When gold incorporated on the zinc sublattice (12-fold site) in Zn$_8$Cu$_4$Ag (C2/m, no. 12) (1 in 16) is calculated with DFT-HSE06, the average DOS within approximately ±0.4 eV of the Fermi level is 0.205 states/eV per atom.
We ran r²SCAN+SOC on a neutral platinum-site vacancy (site 2 of 3) in NiPt$_4$Ba$_2$Ge$_3$ (P$\bar{4}$m2, no. 115) (30-atom cell, from the pure elements) (remark: doubtful: it includes the strain energy of another functional's geometry) and found that its energy of formation is 1.05 eV.
We ran WC on a (010)-oriented slab of In$_5$AgLa$_6$ (about 8 Å thick ({110} on the underlying cubic axes), with Sn for the outermost In) and found that its average DOS within approximately ±0.2 eV of the Fermi level is 1.285 states/eV per atom.
We ran PET-MAD-S 1.6 (machine-learned potential) on WTi$_2$Hf$_3$ (Cmmm, no. 65) and found that its Debye temperature (elastic) is 231.2 K.
We ran SOGGA on a neutral nickel-site vacancy (12-fold site) in Cu$_2$Ni$_7$ (P$\bar{6}$2m, no. 189) (27-atom cell, Cu-rich) (remark: doubtful: it includes the strain energy of another functional's geometry) and found that its energy of formation is 1.64 eV.
When the (11-20) surface of BaRhAg2In4 (R-3m) (9.2 Å film) is calculated with DFT-PBEsol, the electron work function is 3.74 eV.
We ran N12 on oxygen incorporated on the carbon sublattice in nickel carbide (Ni$_3$C) (R$\bar{3}$c, no. 167) (1 in 8) and found that its substitutional energy is -0.66 eV.
We ran DFT-HSE06 on nitrogen incorporated on the oxygen sublattice (next to 2 Cd, 2 Mg and 2 Zn) in Zn$_2$CdMgO$_4$ (Cmmm, no. 65) (1 in 16) (remark: doubtful: it includes the strain energy of another functional's geometry) and found that its substitutional energy is 5.27 eV.
When NiCoZr$_2$ (P2$_1$/m, no. 11) is calculated with DFT-HSE06, the average DOS within approximately ±0.4 eV of the Fermi level is 0.573 states/eV per atom.
When the (100) surface of Cs3AuGe4 (Pmmn) (10.7 Å film) is calculated with r²SCAN+D3(BJ)-ATM, the surface energy per unit area is 0.38 J/m^2.
We ran DFT-PBEsol on neutral antisite nickel on the copper sublattice (4-fold site) in NiCu$_2$SiO$_5$ (C2/m, no. 12) (36-atom cell) (remark: doubtful: the cells may be in different spin or electronic states, so their differences needn't come from the stated change) and found that its spin polarization ratio near the Fermi energy is -10.40 % and its total magnetic moment per cell is 10.91 μB.
When a two-dimensional (2D) nanosheet of PtAcI is calculated with DFT-HSE06 (remark: doubtful: differences from other cells or methods may come from unequal k-meshes, smearings or other settings), the geometric thickness (center to center of the outermost atoms) is 8.333 Å.
When CuCoTi$_2$ (P4mm, no. 99) is calculated with DFT-PBEsol, the cell volume per atom is 13.3 A^3/atom.
We ran DFT-HSE06 on ReCrRh$_6$As$_8$ (Cm, no. 8) and found that its total magnetic moment per atom is 0.14 μB/atom.
When NiCu2Sb4 (C2/m) is calculated with DFT-PBEsol (remark: doubtful: the cells may differ in a second way, such as a distortion that only some of them made, so their differences needn't come from the stated change), the calculated density is 8.159 g cm⁻³, the mean nearest-neighbor separation is 2.602 Å and the average distance from Sb to its 6 nearest neighbors is 2.767 Å.
When a neutral Pt vacancy (next to 3 Se and 3 Te) in Hf2Pt2Se5Te3 (Pm) (24-atom cell) is calculated with rVV10, the average DOS within approximately ±0.4 eV of the Fermi level is 0.297 states/eV per atom.